[r²SCAN+rVV10] half-Heusler MgPdSb (space group F-43m), (100) surface: electron work function = 4.35 eV
[r²SCAN] N1 Si3 Ta5 (space group P6₃/mcm, no. 193), temperature: 800, phases: crystal: AIMD crystal volume at 800 K = 14.56 Å3/atom
[r²SCAN] Fe7Ti5O18 (space group P1): E_f = -2.40 eV per atom
[r²SCAN] (112) Co3 Ni8 surface (space group C2/m, no. 12): E_surf = 2.45 J/m²
[r²SCAN+rVV10] Be1 O4 Zn3 (space group I4̄2m, no. 121): magnetic moment = 0.00 Bohr magnetons per atom
[GGA-PBEsol] (103) C3 Ta2 Ti1 surface (space group Immm, no. 71): E_surf = 1.92 J/m²
[r²SCAN+rVV10] In1 Rb1 Te2 (space group I4/mcm, no. 140): magnetic moment = 0.00 Bohr magnetons per atom
[r²SCAN] Mn3 Si1 Ta2 (space group P6₃/mmc, no. 194): E_f = -0.35 eV per atom
[r²SCAN] Ca7 O16 Sr1 V8 (space group C2, no. 5): shear modulus of elasticity = 95 GPa, elastic modulus (E) = 235 GPa
[r²SCAN] Au1 Cs2 P1 S4 (space group Pbcm, no. 57): density = 4.06 g cm⁻³, ΔE vs. competing phases = -37 meV per atom, cohesive energy = 3.44 eV per atom
[r²SCAN+rVV10] (0001) B1 Te1 surface (space group R3̄m, no. 166): IP = 5.11 eV
[r²SCAN] (102) ordered Hg₀.₅Zn₀.₅S surface (space group I4̄2d, no. 122): E_surf = 0.37 J/m²
[r²SCAN+U] olivine FePO₄: calculated minimum vertical gap between the valence and conduction bands = 2.77 eV
[r²SCAN] ThAs2 (space group Pnma), (101) surface: electron work function = 3.63 eV
[HSE] Ge1 In1 Se1 (space group R3̄m, no. 166): calculated band-gap energy = 0.79 eV
[r²SCAN] Ca1 Pt2 Zn4 (space group P4₂/mnm, no. 136): magnetic moment = 0.00 Bohr magnetons per atom
[r²SCAN+rVV10] BaThN2 (space group P63/mmc): calculated minimum vertical gap between the valence and conduction bands = 0.88 eV
[r²SCAN] Bi1 Pt1 Zn1 (space group F4̄3m, no. 216): density = 12.15 g cm⁻³, ΔE vs. competing phases = 133 meV per atom, cohesive energy = 3.43 eV per atom, electronic DOS g(EF) = 0.32 per eV per atom
[r²SCAN] Hf2 O6 Ti1 (space group Pbcn, no. 60): average volume per atom = 11.4 Å3/atom
[r²SCAN+rVV10] D019 Ti₃In: density = 6.02 g cm⁻³, ΔE vs. competing phases = 18 meV per atom, cohesive energy = 4.54 eV per atom, electronic DOS g(EF) = 0.67 per eV per atom
[r²SCAN] Ag1 Cr5 S8 (space group P2₁/m, no. 11) (remark: the magnetic order is undecided): magnetic moment = 0.00 Bohr magnetons per atom
[r²SCAN] La2 N3 W1 (space group C2/m, no. 12): E_f = -1.30 eV per atom
[r²SCAN] Hf7 Pd16 Ru1 Sn8 (space group Fm3̄m, no. 225): density = 11.88 g cm⁻³, ΔE vs. competing phases = 119 meV per atom, cohesive energy = 5.08 eV per atom, electronic DOS g(EF) = 0.41 per eV per atom
[DD-RSH-CAM with spin-orbit coupling] Au2 Ba1 O4 (space group I4₁/a, no. 88): calculated Eg^dir − Eg (DD-RSH-CAM) = 0.00 eV